Relaxed structures from a DFT study of the aqueous oxidation of the Si-Si bond of Si(SiH3)3-SiH3 (a cluster model of silicon) by ClO⁻; 3 further explicit waters, multistep oxidation

They can include metastable forms and fragments. Learned potentials proposed many of the starting structures.

The reactants' complex (1 Cl, 18 H, 4 O and 5 Si atoms, charge -1, singlet), relaxed in B3LYP-D4 in a continuum of water:
28
pbc="F F F"
Si 1.381 0.213 2.191
Si -0.492 -0.827 1.25
Si 0.1 -2.525 -0.248
Si -1.895 0.74 0.221
Si -1.741 -1.78 2.994
O 1.468 0.141 -0.958
Cl 3.102 -0.248 -1.221
O 1.353 2.765 -0.884
O 0.366 0.009 -3.342
O -0.014 2.785 -3.325
H 1.237 0.225 3.677
H 2.633 -0.523 1.887
H 1.521 1.628 1.766
H -0.352 -2.238 -1.632
H -0.575 -3.793 0.161
H 1.558 -2.797 -0.24
H -3.268 0.178 0.085
H -1.992 1.973 1.049
H -1.422 1.122 -1.131
H -0.928 -2.771 3.753
H -2.203 -0.745 3.961
H -2.945 -2.486 2.476
H 0.905 3.013 -0.062
H 1.408 1.756 -0.857
H -0.424 -0.545 -3.261
H 0.775 0.01 -2.418
H 0.029 1.809 -3.44
H 0.416 2.912 -2.449

The products' complex (1 Cl, 18 H, 4 O and 5 Si atoms, charge -1, singlet), relaxed in B3LYP-D4 in a continuum of water:
28
pbc="F F F"
Si -0.973 0.227 -1.206
Si 0.081 1.503 0.463
Si -1.3 1.92 2.314
Si 2.187 0.639 1.051
Si 1.135 3.739 -1.473
O 0.367 3.028 -0.21
Cl -0.483 -1.271 1.783
O -0.833 -4.07 -1.628
O -2.642 -3.163 0.347
O 1.189 -3.281 0.059
H -0.217 -0.994 -1.578
H -1.061 1.071 -2.438
H -2.363 -0.156 -0.848
H -2.625 1.257 2.2
H -1.556 3.391 2.394
H -0.672 1.522 3.6
H 2.342 0.422 2.513
H 3.224 1.639 0.649
H 2.516 -0.624 0.343
H 0.143 4.415 -2.345
H 2.097 4.746 -0.963
H 1.87 2.723 -2.271
H -0.87 -3.446 -2.368
H -0.048 -3.784 -1.098
H -2.082 -3.51 -0.383
H -2.043 -2.547 0.819
H 1.904 -2.769 -0.351
H 0.713 -2.626 0.624

An intermediate (1 Cl, 18 H, 4 O and 5 Si atoms, charge -1, singlet), relaxed in B3LYP-D4 in a continuum of water:
28
pbc="F F F"
Si -2.131 -1.788 0.228
Si 0.056 -1.616 -0.599
Si 0.772 -3.827 -0.899
Si -0.151 -0.681 -2.738
Si 1.316 -0.628 1.126
O 1.242 1.245 0.197
Cl 2.194 1.471 -1.196
O 1.771 3.292 1.968
O -0.942 4.157 1.96
O -1.213 2.314 -0.044
H -2.763 -0.443 0.338
H -2.14 -2.399 1.586
H -3 -2.619 -0.65
H 0.596 -4.625 0.346
H 2.214 -3.883 -1.268
H 0.008 -4.506 -1.982
H -1.158 -1.479 -3.495
H 1.119 -0.74 -3.509
H -0.631 0.724 -2.711
H 1.319 -1.922 1.959
H 2.791 -0.508 0.961
H 0.585 0.21 2.123
H 1.641 2.539 1.343
H 0.873 3.682 2.037
H -1.126 3.517 1.226
H -1.074 5.033 1.567
H -1.85 1.604 0.127
H -0.319 1.875 -0.002
